[r2SCAN-D4/SMD//B3LYP-D4] the aqueous cleavage of the Si-C bond of Si(CH3)(OH)2-CH3 (a cluster model of a low-k organosilicate) by water, 3 further explicit waters, in pure water, an alternative to the lowest path found, direct path with no adduct (remark: this method missed its lab check): largest free energy barrier at 25 °C measured from the reactants or any preceding minimum = 199.2 kJ mol⁻¹
[LC-ωPBE-D3(BJ)/SMD//B3LYP-D4] aqueous reaction Si(OH)3-NHSi(OH)3 + H2PO4⁻ (Si–N scission, SiN_x cluster model), 3 additional explicit H₂O, etchant at 1 mol L⁻¹, associative reaction path (remark: this method missed its lab check; ωB97M-V's Si-N barriers are far below those from measured etch rates): largest free energy barrier at 25 °C measured from the reactants or any preceding minimum = 56.7 kJ mol⁻¹, log10(k_Eyring/s⁻¹) per bond at 25 °C with 1 mol/L etchant = 2.9
[LC-ωPBE-D3(BJ)/SMD//B3LYP-D4] Si-N bond-breaking reaction in wet etching of silicon nitride by aqueous H3PO4 plus H3O⁺ (cluster model Si(NHSiH3)2F-NHSiH3), extra explicit H2O: 3, etchant: 1 mol/L, preassociated, mechanism: associative (remark: this method missed its lab check; ωB97M-V's Si-N barriers are far below those from measured etch rates): largest free energy barrier at 25 °C measured from the reactants or any preceding minimum = 27.0 kJ mol⁻¹, log₁₀(k_TST/s⁻¹) per bond (25 °C, [preassociated etchant] = 1 M) = 8.1
[PBE0-D3(BJ)/SMD//B3LYP-D4] aqueous reaction Si(NH2)(OH)2-NH2 + H2PO4⁻ (Si–N scission, SiN_x cluster model), with 3 extra explicit water molecules and 1 M etchant, via an associative route other than the lowest route identified (remark: this method missed its lab check; ωB97M-V's Si-N barriers are far below those from measured etch rates): largest free energy barrier at 25 °C measured from the reactants or any preceding minimum = 28.1 kJ mol⁻¹